Computed values

Task: estimate the hybrid DFT (HSE06) result for BaCa3Ge2 [Pmc21].
Answer: calculated electronic band gap 0.69 eV

Q: What does mBEEF give for GeSiC (110) [I41md] (3.6 Å film)?
A: The E_vac − E_F is 4.88 eV.

Task: estimate the HISS result for the (11-20) surface of Y2CuAl3 [P3m1] (4.4 Å film).
Answer: density of states within about 0.2 eV of the Fermi energy 0.596 states/eV per atom

Q: What does r²SCAN+D3(BJ)-ATM give for BaH2TeO2F4 (100) [Pmn21] (12.3 Å film)?
A: The electron affinity is 1.82 eV.

Task: estimate the SevenNet-0 (machine-learned potential) result for a neutral C vacancy (site 1 of 6) in VSiC2 [P3m1] (48-atom cell, from the pure elements).
Answer: formation energy E_f 1.30 eV

Task: estimate the HISS result for a neutral Al vacancy in Mg3ZnAl3Ge2 [P31m] (27-atom cell).
Answer: density of states within about 0.4 eV of the Fermi energy 0.209 states/eV per atom

Task: estimate the PET-OMat-S+D3(BJ) (machine-learned potential) result for Sn3GeS4Se4 [Pm].
Answer: bulk modulus K 34 GPa

Q: What does hybrid DFT (HSE06) give for a neutral Mo-on-W antisite in W2MoReS8 [Imm2] (24-atom cell)?
A: The density of states within about 0.4 eV of the Fermi energy is 0.184 states/eV per atom.